With DFT (PBEsol), we obtain for dimanganese arsenide (space group P4/nmm, #129) (+3% strain along [100], no Poisson relaxation) a D(E) averaged from about 0.2 eV below to about 0.2 eV above EF of 0.551 states/eV per atom, a spin polarization near the Fermi level of -38.47 %, a largest local spin magnetic moment μ_spin of 2.985 Bohr magnetons, an energy difference ΔE with respect to the unstrained lattice of 6.340 meV atom⁻¹ and a uniaxial stress σ (positive in tension) of 5.164 GPa. As measured, unstrained Mn2As (Cu2Sb (C38) type, P4/nmm) has an ordered moment of 3.7 μB (for Mn, 298 K, A site, neutron diffraction). Calculations on InCu4Mg (space group F-43m, #216) (fixed YCu4In cell) with r2SCAN meta-GGA yield a D(E) averaged from about 0.2 eV below to about 0.2 eV above EF of 0.455 states/eV per atom. Calculations on InNiYSi2 (space group I-4m2, #119) with mBEEF yield a D(E) averaged from about 0.2 eV below to about 0.2 eV above EF of 0.387 states/eV per atom. With HSE06 hybrid DFT, we obtain for fluorite-type Ga2Pt (+2% [001] uniaxial strain) a D(E) averaged from about 0.2 eV below to about 0.2 eV above EF of 0.319 states/eV per atom, an average vF of 12.63 10⁵ m/s, an energy difference ΔE with respect to the unstrained lattice of 1.410 meV atom⁻¹ and a uniaxial stress σ (positive in tension) of 1.060 GPa. With r2SCAN+rVV10, we obtain for NiRu3 (space group P-6m2, #187) a D(E) averaged from about 0.2 eV below to about 0.2 eV above EF of 0.907 states/eV per atom, an average vF of 4.268 10⁵ m/s, a polarization-averaged intraband plasma energy of 6.658 eV, a Drude plasma frequency for light polarized in the basal plane of 7.110 eV, a c-axis Drude plasma frequency of 5.645 eV and an orientation-averaged ρλ product of 5.990 10⁻¹⁶ Ω m². Calculations on Ta3In (space group P4/mmm) with HSE06 hybrid DFT yield a D(E) averaged from about 0.2 eV below to about 0.2 eV above EF of 0.425 states/eV per atom, an average vF of 4.365 10⁵ m/s, a GH of 86.96 GPa, a polycrystalline Young's modulus (Hill) of 223.0 GPa, an elastic stiffness constant C11 of 263.5 GPa and an elastic stiffness constant C12 of 147.2 GPa. Calculations on AuTi2B2 (space group Cmmm, #65) with HSE06 hybrid DFT yield a D(E) averaged from about 0.2 eV below to about 0.2 eV above EF of 0.257 states/eV per atom. Calculations on SnMn2 (space group P4/nmm, #129) with r2SCAN meta-GGA yield a D(E) averaged from about 0.2 eV below to about 0.2 eV above EF of 0.594 states/eV per atom, a spin polarization near the Fermi level of -37.56 % and a largest local spin magnetic moment μ_spin of 4.058 Bohr magnetons. Calculations on CuGePS (space group R3m, #160) with LDA (VWN) yield a D(E) averaged from about 0.2 eV below to about 0.2 eV above EF of 0.082 states/eV per atom. Calculations on Sn5Mg (space group P-62m, #189) with PBEsol+SOC yield a D(E) averaged from about 0.2 eV below to about 0.2 eV above EF of 0.488 states/eV per atom. With vdW-DF3-opt1, we obtain for AuCd3Ba2Ge4 (space group C222, #21) a D(E) averaged from about 0.2 eV below to about 0.2 eV above EF of 0.221 states/eV per atom. With r2SCAN meta-GGA, we obtain for hexagonal palladium monotelluride (+2.4% (10-10) biaxial strain, out-of-plane dimension fixed) a D(E) averaged from about 0.2 eV below to about 0.2 eV above EF of 0.535 states/eV per atom, an average vF of 5.557 10⁵ m/s, a polarization-averaged intraband plasma energy of 5.525 eV, an orientation-averaged ρλ product of 11.48 10⁻¹⁶ Ω m², an energy difference ΔE with respect to the unstrained lattice of 15.76 meV atom⁻¹ and a ⟨σ∥⟩ (tension positive) of 4.548 GPa. Calculations on Cd4PdY (space group F-43m, #216) (fixed YPdAu4 cell) with r2SCAN+SOC yield a D(E) averaged from about 0.2 eV below to about 0.2 eV above EF of 0.627 states/eV per atom. Calculations on TiWPtAl3 (space group Amm2) (-1% uniaxial strain along [010]) with AM05 yield a D(E) averaged from about 0.2 eV below to about 0.2 eV above EF of 0.335 states/eV per atom. Calculations on niobium monoxide (space group Pm-3m, #221) (-1% [111] uniaxial strain) with WC yield a D(E) averaged from about 0.2 eV below to about 0.2 eV above EF of 0.377 states/eV per atom, an energy difference ΔE with respect to the unstrained lattice of 1.209 meV atom⁻¹ and a uniaxial stress σ (positive in tension) of -3.085 GPa. Calculations on Bi2Cd2NaK (space group P4mm, #99) (fixed KNaMg2Bi2 cell) with HSE06 hybrid DFT yield a D(E) averaged from about 0.2 eV below to about 0.2 eV above EF of 0.039 states/eV per atom.